| compound | system | method | remark | result |
|---|---|---|---|---|
| H transfer to the surface (SiH4* → SiH3* + H*) on the Si-terminated NiSi2(111) slab with a preadsorbed Cl layer of 9.5 atoms nm⁻² | slab area 1.15 × 10⁻¹⁴ cm² per cell | rev-vdW-DF2 | this method missed its lab check on clean surfaces' barriers; the surface itself rearranges; the layer rearranges into a higher form than its reference, and a lower one may exist | forward barrier E_a,fwd, referenced to the adsorbed reactant 1.53 eV; reverse activation barrier from the separately adsorbed products 1.02 eV; E_TS relative to the gas-phase reactant 1.34 eV; transition-state energy relative to that on the clean surface, both referenced to the gas phase 0.74 eV |
| *Al(CH2CHCH2)Cl2 → *Al(CH2CHCH2)Cl + *Cl on Ni2Al3(10-11) (Al-terminated) | - | r²SCAN+rVV10//rev-vdW-DF2 | the same calculation in rev-vdW-DF2 missed its lab check | forward barrier E_a,fwd, referenced to the adsorbed reactant 0.09 eV; E_TS relative to the gas-phase reactant -2.81 eV |
| the reaction Rh(CH2CHCHCH2)(Cp)* → Rh(CH2CHCHCH)(Cp)* + H* on Rh(111) precovered with 1.9 (Cp) per nm² | 1.57 nm² cell | optB88-vdW//rev-vdW-DF2 | the same calculation in rev-vdW-DF2 missed its lab check on clean surfaces' barriers; an adsorbate's ring lies on the surface, and has nearly left its metal; an adsorbed state may be short-lived | forward barrier E_a,fwd, referenced to the adsorbed reactant 0.75 eV |
| the reaction HfCpCl* → Hf(Cp)* + Cl* on Hf/N-terminated HfN(100) | - | r²SCAN+rVV10//rev-vdW-DF2 | the same calculation in rev-vdW-DF2 missed its lab check | forward barrier E_a,fwd, referenced to the adsorbed reactant 1.15 eV |
| Al(CH3)3Cl* → Al(CH3)3* + Cl* on Al/Cu-terminated η2-CuAl(001) (axes b < c < a) | - | optB88-vdW//rev-vdW-DF2 | the same calculation in rev-vdW-DF2 missed its lab check; the saddle has no imaginary mode on a rigid slab; an earlier saddle may be higher | forward barrier E_a,fwd, referenced to the adsorbed reactant 0.18 eV |
| elementary step RhCl3* → RhCl2* + Cl* on RhAl(110) (Al/Rh termination, CH3 precoverage 7.9 nm⁻²) | slab area 1.01 × 10⁻¹⁴ cm² per cell | r²SCAN+rVV10//rev-vdW-DF2 | the same calculation in rev-vdW-DF2 missed its lab check on clean surfaces' barriers; an adsorbed state may be short-lived | forward barrier E_a,fwd, referenced to the adsorbed reactant 0.65 eV |
| reaction cyclo[CCCHCHCH]* → CCHCHCHC* on Al/Cu-terminated θ-CuAl2(101) | - | r²SCAN+rVV10//rev-vdW-DF2 | the same calculation in rev-vdW-DF2 missed its lab check | forward barrier E_a,fwd, referenced to the adsorbed reactant 1.54 eV |
| H elimination from adsorbed Si3H8 to adsorbed SiH3SiH2SiH2 on Si-terminated PtSi(011) (lattice axes b < a < c) carrying 6.3 Cl/nm² | slab area 1.58 × 10⁻¹⁴ cm² per cell | rev-vdW-DF2 | this method missed its lab check on clean surfaces' barriers; the surface itself rearranges | forward barrier E_a,fwd, referenced to the adsorbed reactant 0.83 eV; reverse activation barrier from the separately adsorbed products 0.68 eV; E_TS relative to the gas-phase reactant 0.47 eV |
| SiFCH3* → CH3* + SiF* step on the Si-terminated ZrSi2(021) slab (bulk axes ordered c < a < b) | - | optB88-vdW//rev-vdW-DF2 | the same calculation in rev-vdW-DF2 missed its lab check | forward barrier E_a,fwd, referenced to the adsorbed reactant 1.39 eV |
| Mo(NH2)(PF3)_ads → Mo(PF3)_ads + NH2_ads on Mo2N(001) (β phase, Mo/N surface termination) | - | rev-vdW-DF2 | this method missed its lab check; only an estimate, as no saddle converged; the top lies below the separated reactants or products | forward barrier E_a,fwd, referenced to the adsorbed reactant 0.26 eV |
| elementary step CH3CHCHC* + * → CH3CCHC* + H* on Ir(100) | - | RPBE//rev-vdW-DF2 | - | forward barrier E_a,fwd, referenced to the adsorbed reactant 0.72 eV |
| the reaction SiCl4* → SiCl3* + Cl* on Si-terminated C54-TiSi2(111) precovered with 10.3 Cl per nm² | 1.36 nm² cell | RPBE//rev-vdW-DF2 | the surface itself rearranges; the layer rearranges into a lower form than its reference; an adsorbed state may be short-lived; the layer has a lower arrangement that the search missed; the barrier may be too high, as the path starts above the reactants' lowest state; counts from the reactant's rearranged layer; the top may be too high, as its layer is in a higher form than the reactant's; may include a further rebuilding of the surface; the barrier may be too low, as DFT didn't follow the whole path; the reactant is unbound in this method, so this means little | forward barrier E_a,fwd, referenced to the adsorbed reactant 2.68 eV |